Computed values

Calculations on a BaMgAsH(11-20) slab [P3m1, trigonal] (6.8 Å film) with DFT (PBEsol) yield an electron affinity χ of 2.90 eV.
With hybrid DFT (HSE06), we obtain for a TiMoSi(10-10) slab [P-62m, hexagonal] (5.9 Å film) a work function φ of 4.14 eV.
With hybrid DFT (HSE06), we obtain for a (101)-oriented film of Co2PtNi2Al5 (about 8 Å thick (on the ordered crystal's own axes)) a calculated band gap of 0.00 eV.
Calculations on In substituting for Sn in AgCu4Sn [F-43m] (1 in 4) with MS-B86bl (remark: doubtful: it includes the strain energy of another functional's geometry) yield a ΔE_sub of 0.03 eV.
With DFT (r2SCAN), we obtain for In3Ga2Te3Se2 [I4/mmm, tetragonal] an E_f of -0.37 eV per atom.
Calculations on an YGeS(100) slab [P4/nmm, tetragonal] (11.2 Å film) with r²SCAN+D3(BJ) yield a work function φ of 4.29 eV.
Calculations on MgTiIrPt [I-4m2, tetragonal] with SevenNet-l3i5 (machine-learned potential) (remark: without LO-TO splitting) yield a highest Γ-point phonon frequency of 297 cm-1.
With DFT (LDA), we obtain for RhZn2Ga [P63/mmc] a DOS within ~0.2 eV of E_F of 0.457 states/eV per atom.
With HSEsol, we obtain for a Fe2Co2PtNi(10-10) slab [P-3m1, trigonal] (3.5 Å film) a DOS within ~0.2 eV of E_F of 0.357 states/eV per atom, a DOS spin polarization near E_F of -27.77 % and a maximum site-projected spin moment of 3.372 Bohr magnetons.
With hybrid DFT (HSE06), we obtain for Ga3Al2BAs6 [Cm, monoclinic] a calculated band gap of 1.14 eV.
With SOGGA11, we obtain for a neutral S(Te) center in PtSTe [C2/m, monoclinic] (36-atom cell) a DOS within ~0.4 eV of E_F of 0.315 states/eV per atom.
With r²SCAN+SOC, we obtain for a La2Ir(10-10) slab [P-3m1, trigonal] (7.3 Å film) a work function φ of 2.52 eV.
With r²SCANh, we obtain for a neutral Sr(Pb) center in SrPb2Te3 [P-3m1, trigonal] (24-atom cell) a calculated widest band gap in the vicinity of the Fermi level of 2.126 eV and a calculated E_gap (HOMO-LUMO) of 2.126 eV.
Calculations on a Sc2Zr3Zn2(11-20) slab [R3m, rhombohedral] (7.2 Å film) with HSE03 yield a work function φ of 3.86 eV.
With DFT (PBEsol), we obtain for an YIrPtSi2(100) slab [P4/nmm, tetragonal] (8.2 Å film) an E_surf of 1.93 J/m².
Calculations on a neutral Pb(I) center (next to 1 Mn and 2 Pb) in PbMn2I6 [C2/m, monoclinic] (36-atom cell) with DFT (LDA) (remark: doubtful) yield a total magnetization of the cell of 39 Bohr magnetons and a maximum site-projected spin moment of 4.751 Bohr magnetons.
With optPBE-vdW, we obtain for a neutral Si-on-Mn antisite (site 3 of 3) in Mn4Fe2GeSi [P-4m2] (32-atom cell) (remark: doubtful) a DOS within ~0.4 eV of E_F of 0.762 states/eV per atom, a DOS spin polarization near E_F of 57.38 %, a total magnetization of the cell of 18.99 Bohr magnetons and a maximum site-projected spin moment of 2.728 Bohr magnetons.
Calculations on a neutral Va(Al) center in Ga5AlP4Sb2 [Pmm2, orthorhombic] (48-atom cell) with hybrid DFT (HSE06) yield a calculated widest band gap in the vicinity of the Fermi level of 1.089 eV and a calculated E_gap (HOMO-LUMO) of 0.000 eV.
Calculations on Ta4C2SbAs [P-6m2, hexagonal] with DFT (r2SCAN) yield a volume of 15.0 Å^3/atom.
With hybrid DFT (HSE06), we obtain for a Br(O) center (site 1 of 3) in silicon(IV) oxide [C2/c, monoclinic] (4.17% Br) a mean dopant–neighbour distance over the 2 closest atoms of 2.499 Å and a volume change per atom of 6.408 %.
With hybrid DFT (HSE06), we obtain for a neutral Zr(I) center (site 2 of 2) in ZrRuI6 [P31m, trigonal] (24-atom cell) a calculated widest band gap in the vicinity of the Fermi level of 1.219 eV, a calculated E_gap (HOMO-LUMO) of 1.219 eV, a total magnetization of the cell of 1 Bohr magnetons and a maximum site-projected spin moment of 0.809 Bohr magnetons.
Calculations on Mg2Zn4SSe5 [P3m1] with DFT (PBEsol) yield an E_f of -0.85 eV per atom.
With DFT (PBEsol), we obtain for a Ca(Sm) center in SmAu2Si2 [I4/mmm, tetragonal] (1 in 5) a ΔE_sub of 0.50 eV.
Calculations on a La3Pt2Si4(001) slab [C2/m, monoclinic] (8.3 Å film) with hybrid DFT (HSE06) (remark: doubtful: it includes the strain energy of another functional's geometry) yield an E_surf of 1.21 J/m².